crystal; theory; first-electron trap depth [eV]; defect relaxation energy for the first captured electron [eV]; U value of the defect [eV]
HfO2 with a vacant four-coordinated site next to niobium and aluminum under Δμ(O) = −4 eV conditions; VASP (PBEsol, Makov-Payne); 1.58; 0.951; 0.391